Computed values

WC predicts that Mo2CrMn (#225) has an average DOS within approximately ±0.2 eV of the Fermi level of 1.028 states/eV per atom and an avg. Fermi velocity vF of 3.162 10⁵ m/s.
DFT (r2SCAN) gives AuCu8 (I4/mmm) an average DOS within approximately ±0.2 eV of the Fermi level of 0.284 states/eV per atom, a Hill shear modulus of 52.84 GPa, a modulus of elasticity (Hill average) of 143.0 GPa, an elastic modulus C11 of 253.4 GPa, an elastic modulus C12 of 94.49 GPa and an elastic modulus C13 of 141.0 GPa.
SCAN gives hcp copper (#194) (+1.5% isotropic strain within the (0001) plane) an average DOS within approximately ±0.2 eV of the Fermi level of 0.312 states/eV per atom and an avg. Fermi velocity vF of 9.952 10⁵ m/s.
r2SCAN+rVV10 gives Hf2TiSe4Te2 (#8) an average DOS within approximately ±0.2 eV of the Fermi level of 0.203 states/eV per atom.
r2SCAN+rVV10 gives Pb5Ge2Sn3 (#44) (+2% isotropic strain within the (010) plane) an average DOS within approximately ±0.2 eV of the Fermi level of 0.215 states/eV per atom.
OFR2 predicts that In2AsSb2P5 (#119) (constrained to the In2AsAl2P5 lattice) has an average DOS within approximately ±0.2 eV of the Fermi level of 0.470 states/eV per atom.
DFT-LDA predicts that a 2D slab of HfSnSSe3 (constrained to the TiSnSSe3 lattice) has an average DOS within approximately ±0.2 eV of the Fermi level of 0.199 states/eV per atom.
DFT (PBEsol) predicts that MnRu (#221) (constrained to the MnFe lattice) has an average DOS within approximately ±0.2 eV of the Fermi level of 0.988 states/eV per atom, an avg. Fermi velocity vF of 4.182 10⁵ m/s, a spin polarization ratio near the Fermi energy of 31.78 % and a largest local magnetic moment (spin contribution) of 2.391 Bohr magnetons.
DFT-LDA gives CuZnO2 (#59) an average DOS within approximately ±0.2 eV of the Fermi level of 0.703 states/eV per atom.
MVS predicts that TaNiB (#63) (at 8 gigapascals) has an average DOS within approximately ±0.2 eV of the Fermi level of 0.308 states/eV per atom.
In experiments on unstrained Fe3Ga (Fm-3m), the ordered moment is 2.18 μB (for Fe, 298 K, site D). TASK gives D019 Fe3Ga (#194) (ε_[0001] = +1%, uniaxial) an average DOS within approximately ±0.2 eV of the Fermi level of 0.650 states/eV per atom, a spin polarization ratio near the Fermi energy of -46.23 % and a largest local magnetic moment (spin contribution) of 2.616 Bohr magnetons.
DFT (PBEsol) gives Ba2RhPdSn4 (#38) (-3% isotropic strain within the (100) plane) (remark: doubtful: the k-mesh, or the interpolation on it, may be too coarse) an average DOS within approximately ±0.2 eV of the Fermi level of 0.436 states/eV per atom.
MS-PBEl gives LaCe2In2 (Imm2) an average DOS within approximately ±0.2 eV of the Fermi level of 1.393 states/eV per atom, a spin polarization ratio near the Fermi energy of 51.76 % and a largest local magnetic moment (spin contribution) of 0.864 Bohr magnetons.
AM05 predicts that ZrNi2In5 (I4/mmm) has an average DOS within approximately ±0.2 eV of the Fermi level of 0.372 states/eV per atom.
DFT-LDA gives W2MoGe2Si4 (#42) (shear strain of +4.5% between the [001] and [100] directions) an average DOS within approximately ±0.2 eV of the Fermi level of 0.159 states/eV per atom.
DFT-LDA gives hexagonal tungsten carbide an average DOS within approximately ±0.2 eV of the Fermi level of 0.149 states/eV per atom.
DFT (PBEsol) predicts that IrNiAg2Al6 (#38) has an average DOS within approximately ±0.2 eV of the Fermi level of 0.247 states/eV per atom.
BEEF-vdW gives Al3S2 (#166) (constrained to the Al3Se2 lattice) an average DOS within approximately ±0.2 eV of the Fermi level of 0.205 states/eV per atom.
AM05 predicts that Y2PdMn3In4 (#115) has an average DOS within approximately ±0.2 eV of the Fermi level of 0.815 states/eV per atom, a spin polarization ratio near the Fermi energy of -20.94 % and a largest local magnetic moment (spin contribution) of 3.776 Bohr magnetons.
hybrid DFT (HSE06) gives Ag2Cu2Zn (#166) (constrained to the Pt2Cu2Zn lattice) an average DOS within approximately ±0.2 eV of the Fermi level of 0.233 states/eV per atom.
optB88-vdW gives NiAg5In4 (#12) ((001) in-plane biaxial strain of +2.4%, no out-of-plane cell relaxation) an average DOS within approximately ±0.2 eV of the Fermi level of 0.451 states/eV per atom.
HISS predicts that AuIn2 (#225) (ε_[111] = -1.5%, uniaxial) has an average DOS within approximately ±0.2 eV of the Fermi level of 0.292 states/eV per atom and an avg. Fermi velocity vF of 14.03 10⁵ m/s.
DFT (PBEsol) predicts that CsHgZnSe2 (#67) has an average DOS within approximately ±0.2 eV of the Fermi level of 0.623 states/eV per atom.
r2SCAN+SOC gives Ti2GaN (P63/mmc) (-0.8% uniaxial strain along [1-100]) an average DOS within approximately ±0.2 eV of the Fermi level of 0.396 states/eV per atom.
DFT (r2SCAN) predicts that Ir6NiRu (#65) ((001) in-plane biaxial strain of +2.4%, no out-of-plane cell relaxation) (remark: doubtful: the average over energy may be far from the value at the Fermi level itself, and can even change the other way) has an average DOS within approximately ±0.2 eV of the Fermi level of 1.152 states/eV per atom.
DFT-LDA predicts that Co4CuAg (#123) has an average DOS within approximately ±0.2 eV of the Fermi level of 1.004 states/eV per atom, a spin polarization ratio near the Fermi energy of -64.10 % and a largest local magnetic moment (spin contribution) of 1.589 Bohr magnetons.
DFT (PBEsol) predicts that B2 PdAl (+1% [111] uniaxial strain, lateral dimensions fixed) has an average DOS within approximately ±0.2 eV of the Fermi level of 0.319 states/eV per atom, an avg. Fermi velocity vF of 10.38 10⁵ m/s, a strain energy per atom of 1.070 meV atom⁻¹ and an axial stress under uniaxial loading (tensile positive) of 2.784 GPa.
DFT (r2SCAN) gives Sn3Ge2Si3 (#156) (at 2 gigapascals) an average DOS within approximately ±0.2 eV of the Fermi level of 0.150 states/eV per atom.
HISS gives ScCr5 (C2/m) an average DOS within approximately ±0.2 eV of the Fermi level of 0.640 states/eV per atom.
DFT (r2SCAN) gives SnCdS2 (#164) (constrained to the SnHgS2 lattice) an average DOS within approximately ±0.2 eV of the Fermi level of 0.208 states/eV per atom, an avg. Fermi velocity vF of 4.125 10⁵ m/s, a Hill shear modulus of 7.97 GPa, a modulus of elasticity (Hill average) of 20.98 GPa, an elastic modulus C11 of 75.06 GPa and an elastic modulus C12 of 28.99 GPa.
hybrid DFT (HSE06) gives Y2OsPt3Si4 (#115) an average DOS within approximately ±0.2 eV of the Fermi level of 0.241 states/eV per atom.
SG4 gives Ca2TlGaN2 (P4mm) (remark: doubtful: the k-mesh, or the interpolation on it, may be too coarse) an average DOS within approximately ±0.2 eV of the Fermi level of 0.133 states/eV per atom.